DFT results

crystal  symmetry  functional  result
CoNiIr  Imm2  r2SCAN  elastic constant (C11) 425 GPa; elastic constant (C12) 182 GPa; elastic constant (C13) 98.5 GPa; elastic constant (C22) 334 GPa; elastic constant (C23) 201 GPa; elastic constant (C33) 442 GPa
FeTeBr7  P1  r2SCAN+U+rVV10  electron mass (at 5° from a) 12 m_e; electron mass (at 20° from [011]) 33 m_e
Sr2GeS4  Pnma  r2SCAN+rVV10  electron density of states mass 2.4 m_e; effective density of conduction states at 300 K 9.3e+19 per cm³; distance to the next conduction band 0.00 eV; hole mass 2.0 m_e; hole density of states mass 3.1 m_e; effective density of valence states at 300 K 1.4e+20 per cm³
RbLiCd3O4  Cm  r2SCAN shifted to the HSE06 gap  refractive index at 589 nm (at 11° from c) 2.20; refractive index at 589 nm (at 32° from a) 2.32; refractive index at 589 nm (along b) 2.33
Mg2GaBi  P4/mmm  r2SCAN  interband ε2 (0.5 eV) 57; interband ε2 (0.75 eV) 44; interband ε2 (1 eV) 79; interband ε2 (1.25 eV) 28; interband ε2 (1.5 eV) 15; interband ε2 (2 eV) 17
Ba4SrTe5  I4/mmm  r2SCAN+rVV10  shear modulus 19.3 GPa; Young's modulus 48.4 GPa; Poisson ratio 0.26; density 5.04 g/cm³; hydrostatic bulk modulus 33.0 GPa; universal anisotropy index 1.5
SrMg2Ir2B  P4/mmm  r2SCAN  wavelength (dip in reflectance) 570 nm; reflectance (dip in reflectance) 30 %
LaPt5Sn2  Immm  r2SCAN  mean Bader basin volume (La) 21.2 Å³; mean Bader basin volume (Pt) 20.9 Å³; mean Bader basin volume (Sn) 16.9 Å³
SrIrF5  C2/c  r2SCAN  electrons per atom (filled shells, Ir 5d) 6.9; band centre from the valence band top (filled shells, Ir 5d) -2.07 eV; electrons per atom (filled shells, F 2p) 5.6; band centre from the valence band top (filled shells, F 2p) -5.24 eV
YZn2Ge2  Cmcm  r2SCAN  interband ε2 (0.5 eV) 59; interband ε2 (0.75 eV) 43; interband ε2 (1 eV) 28; interband ε2 (1.25 eV) 27; interband ε2 (1.5 eV) 23; interband ε2 (2 eV) 26
RbAuUTe3  Cmcm  r2SCAN+rVV10  sizes of spin moments (with spin-orbit coupling, U) 2.09 μB
BaTiTeO6  P-31c  r2SCAN + SOC  valence spin splitting 0.00 meV; valence spin splitting coefficient α 0.00 eV Å; conduction spin splitting 0.00 meV; conduction spin splitting coefficient α 0.00 eV Å